[DD-PBE0] amorphous In-Ge-O (In:Ge = 5:1) (remark: a learned potential made the glass; not checked against measurements): electronic dielectric constant = 3.85
[r²SCAN on r²SCAN+rVV10 geometries] fluorinated (111) surface of cubic bixbyite In2O3 with 10.1 F atoms per nm² (remark: one of several forms of this termination): electronic dielectric constant (in the middle of a thin slab, along its normal) = 4.3
[DD-PBE0] amorphous Ga-Zn-O (Ga:Zn = 5:1) (remark: a learned potential made the glass): electronic dielectric constant = 3.24
[DD-PBE0] amorphous In-Ga oxide (In:Ga = 3:1) (remark: a learned potential made the glass): electronic dielectric constant = 3.92
[DD-PBE0] 3:1:2 amorphous In-W-Zn oxide (In:W:Zn atomic ratio) (remark: a learned potential made the glass; not checked against measurements): electronic dielectric constant = 3.93
[r²SCAN on r²SCAN+rVV10 geometries] Ge(100)-(2×1), with one SH and one H on each dimer, and every SH on the same side of the row: electronic dielectric constant (in the middle of a thin slab, along its normal) = 13.9
[r2SCAN] amorphous In-Zn-O (In:Zn = 1:5) (remark: a learned potential made the glass): electronic dielectric constant = 4.54, density = 5.92 g/cm³
[r2SCAN] 2:1:3 amorphous In-Ga-Zn oxide (In:Ga:Zn atomic ratio) (remark: a learned potential made the glass): electronic dielectric constant = 4.30, density = 6.06 g/cm³